DFT results

Formula & Space group & Case & Method & Remark & E$_{a}$,eff for V_Si-mediated diffusion along [001] at 300 °C (formation + migration) [eV] \\
\hline
moly disilicide & I4/mmm & 0.2 at.% excess Si & RPBE + dilute-defect thermodynamics & the same calculation in r2SCAN missed its lab check on diffusion in compounds; may not be converged with the cell's size & 4.28 \\